Simulation summary

Formula; Space group; System; Theory; Remark; Result
GaN (wurtzite), Li content 16.7% and Ta content 16.7% of cation sites; -; unstressed, disorder represented by a single Ga32Li8Ta8N48 quasirandom cell; HSE; this method missed its lab check; theoretical band gap E_g (counting any defect levels) 1.48 eV
zinc-blende ZnS; F-43m; H_i–Ag_Zn pair, charge 0, atom: S with 1 H at 1.37 Å and 3 Zn at 2.39 Å, 1.4 Å from the defect; PBEsol ΔSCF on r2SCAN geometries; such values missed their lab check, which had only other elements; S 2p core-level shift (CLS) referenced to the ideal bulk crystal 0.85 eV
NiSi2; -; open [11-2] step on the (111) surface, CaF₂ structure, non-reconstructed, from vicinal (597) with monolayer steps separated by 13.3 Å terraces, complete Si–Ni–Si sandwich on top, step-edge termination with the third lowest PBEsol energy midway between the Si-rich and Ni-rich limits, fewest neighbors on Ni (4), 1 fewer Si per edge repeat than bulk and terraces account for, evaluated for the Ni having 4 neighbors out to 2.80 Å; GGA-PBEsol; -; "outward relaxation perpendicular to the vicinal surface relative to the bulk-terminated position -0.20 Å; mean signed deviation of bond lengths from their bulk values -4.8 %; centre of the occupied d band (ε_d − E_F) -2.32 eV"
Te-substituted BAs (F-43m, As-site dopant fraction 6.25%, dopant concentration 2.3×10²¹ cm⁻³); -; periodic neutral impurities, r2SCAN lattice of the undoped host; r²SCAN; not checked against measurements; change in Fermi level penetration into the conduction band caused by the spin–orbit interaction (undoped host, rigid-band model, matched electron concentration) 0.000 eV
IrO2; P4_2/mnm; vacancy-mediated migration of Cr, Ir-site species + V_Ir pair, chemical-potential range cut off by elemental precipitation or spontaneous vacancies, stability against other compounds not imposed; r²SCAN; "this method missed its lab check; diffusion in real samples may be far faster"; "Ir-rich activation energy for diffusion via equilibrium vacancies 8.65 eV; O-rich activation energy for diffusion via equilibrium vacancies 5.79 eV"
TiN; Fm-3m; In dissolved, chemical-potential range limited by precipitation of the pure elements or by vacancies forming spontaneously, without other compounds as competing phases; RPBE on r2SCAN geometries; "the same calculation in r2SCAN missed its lab check; this route is in doubt"; "equilibrium activation energy for diffusion by the N vacancy mechanism, relative to its most stable site (Ti-rich limit) 6.05 eV; activation energy for N-vacancy-mediated diffusion at equilibrium under N-rich conditions, referenced to the most stable site 11.34 eV"
a free-standing (-201) film of 6 cation layers cut from θ (C2/m) Al2O3; -; indexed on a 11.8 × 2.9 × 5.6 Å cell, 2×1 cell, with 4 H2O taken up on each face per 41 Å² cell; LDA on r2SCAN+rVV10 geometries; "not checked against measurements; some molecules are loosely bound and turn easily; sensitive to the arrangement of H"; abs. face-to-face vacuum-level offset 0.00 eV
AlN (wurtzite), In content 12.5% and La content 12.5% of cation sites; -; fully relaxed, one Al36In6La6N48 SQS, lowest unconstrained polarization switching pathway found for 48 f.u.; r2SCAN+rVV10; not checked against measurements; switching barrier E_b 46.7 meV per formula unit
Au; Fm-3m; B trapped at a vacancy, B next to 5 Au; r²SCAN; -; "minimum B-Au distance 2.12 Å; B distance to the closest unrelaxed Au site (occupied sites only) 1.92 Å; off-centre distance of B from the nearest Au vacancy site 2.2 Å"
SiF3-Si(SiH3)(GeH3)2 as a SiGe cluster model, Si-Si bond oxidized by HO2⁻(aq); -; reactants plus 3 explicit H2O, etchant conc. 1 M, multistep oxidative route; r2SCAN-D4/SMD//B3LYP-D4; this method missed its lab check; "free energy of the pre-reaction complex with respect to the isolated reactants at 25 °C 19.0 kJ/mol; relative Gibbs energy of the intermediate adduct (25 °C, separated reactants taken as zero) -59.8 kJ/mol; free energy of the second transition state (Si–O bond forming, Si–Si and O–O bonds breaking, hydrogen transfer) with respect to the isolated reactants at 25 °C -63.8 kJ/mol; ΔG of the product complex vs. separated reactants (25 °C) -562.2 kJ/mol"
gaseous Se(NH2)(OtBu)⁻; -; doublet, anion of: amido(tert-butoxo)selenium; ωB97X-D3(BJ); -; "Hirshfeld charge q(Se) -0.21 e; Hirshfeld partial charge on the amido ligand -0.15 e; total Hirshfeld charge of the OC(CH₃)₃ fragment -0.64 e; Hirshfeld spin population ρ_spin(Se) 0.65; Hirshfeld spin population on the NH2 ligand 0.05; tert-butoxo ligand spin population (Hirshfeld analysis) 0.30"
a-InGaZnO4 obtained at a quenching rate of 3 K ps⁻¹; -; "Zn atom (bonded to 4 O; to 5 O without the defect; 2.31 Å from the defect) at an O vacancy holding one H (charge +1; as H on metal; the missing O was bonded to 2 In and 2 Zn; nearest metals Zn at 1.9 Å, In at 2.0 Å, Zn at 2.3 Å, In at 2.4 Å and Ga at 3.4 Å)"; r²SCAN; "not checked against measurements; a learned potential made the glass; without the cell's charged background, about 0.2 eV higher per unit of positive charge; with the core hole its sign may differ"; "initial-state chemical shift of the Zn 1s binding energy from its mean in the defect-free film 0.13 eV; ΔE_B(Zn 1s, initial state) with respect to the same site in the defect-free cell 0.57 eV"
hcp Ru (20-21)[1-210] symmetrical tilt grain boundary containing B; -; interstitial site, solute coverage 1.39 atoms/nm²; r²SCAN; -; "minimum B-Ru distance 2.07 Å; Bader charge on the boron solute -0.11 e; solute-induced expansion normal to the boundary (relative to the clean boundary) 0.07 Å"
cubic Y2O3; Ia-3; F on O's site next to a vacancy of O, charge 0, spin 1/2, about C1 symmetry, nucleus: O with 4 Y at 2.22 to 2.32 Å, 4.41 Å from the atom with the most spin; DD-PBE0 on HSE06 geometries; -; "¹⁷O A_iso -10.5 MHz; ¹⁷O dipolar hyperfine coupling T (A∥ = a_iso + 2T) -1.87 MHz; ¹⁷O quadrupolar coupling constant C_Q -0.81 MHz; spin density integrated over the atom's Voronoi cell 0.034 electrons"
Si dangling bond (backed by three C) with added OH near the interface of Al2O3 on 4H-SiC(0001); -; depth 0.9 Å in the 4H-SiC, Al2O3 on Si-face (0001), interface 1; r²SCAN; "one site in one model; shallow levels aren't counted; a lower structure may be missing; the passivant also bonds to other atoms; its depth differs with its charge"; stable charge state q for all Fermi levels in the 4H-SiC gap 0.00 e
clean Ni(111) single-crystal surface; -; ordered monolayer of the thiol C12H26S (R-SH → RS* + ½ H2, R = dodecyl), 4.81 molecules/nm², 1 per cell; optB88-vdW on rev-vdW-DF2 geometries; not checked against measurements; energy change per molecule on reaction of the gas with the uncoated surface (negative if energy is released) -2.96 eV
a-Al3O3N; -; reaction Al-N + H2 → Al-H + H-N of one molecule with one Al-N bond, at one 1.85 Å bond picked as typical, with the attacked Al bonded to 2 O and 2 N, and the leaving N to 4 Al at angles of 85°, 107° and 125° to the bond, with the molecule beside it, before it reacts; r2SCAN+rVV10; a learned potential made the glass; "q_Bader(attacked Al) 2.43 e; Bader charge on the leaving N atom -2.37 e; Bader charge on the attacking H atom of the molecule -0.04 e; transferred-H Bader charge -0.03 e"
the gas-phase ligand exchange W(CH3)3F3 + Al(CH3)3 → W(CH3)4F2 + Al(CH3)2F; -; -; transition-state theory with Eckart tunneling on PBE0-D3(BJ)//ωB97X-D3(BJ); "not checked against measurements; overstated, as the saddle lies below the reactants"; "log10 of the bimolecular rate constant in cm³/(molecule·s) at 100 °C (high-pressure limit) -11.1; log10 of the bimolecular rate constant in cm³/(molecule·s) at 200 °C (high-pressure limit) -12.2; log10 of the bimolecular rate constant in cm³/(molecule·s) at 300 °C (high-pressure limit) -12.8; log10 of the bimolecular rate constant in cm³/(molecule·s) at 400 °C (high-pressure limit) -13.3"
SiC; F-43m; compression ∥ [110], all other σ_ij = 0; r²SCAN; -; Young's modulus E in the linear elastic regime 492 GPa
gas-phase ion-pair formation e⁻ + BBr3(NHMe2) → BBr3⁻ + HNMe2⁺ + e⁻; -; -; r2SCAN-D4//ωB97X-D3(BJ); not checked against measurements; reaction threshold energy from thermochemistry at 0 K 8.28 eV
indium zinc oxide (amorphous, 2 In per 1 Zn); -; "In atom (bonded to 5 O; 2.42 Å from the defect) at interstitial H (charge -1; as a hydroxyl; nearest metals Zn at 2.2 Å, In at 2.3 Å, In at 2.4 Å, In at 2.6 Å and Zn at 2.7 Å)"; HSE06 on r2SCAN geometries; "such values missed their lab check, which had only other elements; a learned potential made the glass; it may ionize in a larger cell; metals trap two of the electrons, and in HSE06 such forms are almost never as stable as charge +1; includes a lasting rearrangement of the glass"; QCC C_Q for In-115 238 MHz
gaseous Sc(CH3C(O)O)Br2; -; -; ωB97X-D3(BJ); -; magnitude of the dipole moment 4.71 D
hydroxylated (-111)-oriented monoclinic HfO2 surface with 2.3 × 10¹⁴ terminal and 2.3 × 10¹⁴ bridging OH per cm²; -; band of the symmetric Mo-O stretch of O bonded to Hf and Mo (one mode per cell) at the reacting site after the step O-MoO2Cl* + H2O → O-MoO2(OH)* + HCl (earlier: MoO2Cl2 binds at O-H and loses Cl as HCl), A_cell = 1.3 nm²; rev-vdW-DF2; the product may have lower forms; average bond length for the stretching mode 1.772 Å
indium gallium oxide (amorphous, 1 In per 5 Ga); -; "O atom (bonded to 1 In and 2 Ga; 2.63 Å from the defect) at interstitial H (charge -1; as H on metal; nearest metals In at 1.8 Å, In at 2.0 Å, Ga at 2.8 Å, Ga at 2.8 Å and In at 3.2 Å)"; r²SCAN; "not checked against measurements; a learned potential made the glass; usually not the lowest form at this charge; includes a lasting rearrangement of the glass; without the cell's charged background, about 0.2 eV higher per unit of positive charge; with the core hole its sign may differ"; "initial-state chemical shift of the O 1s binding energy from its mean in the defect-free film 0.25 eV; ΔE_B(O 1s, initial state) with respect to the same site in the defect-free cell 0.12 eV"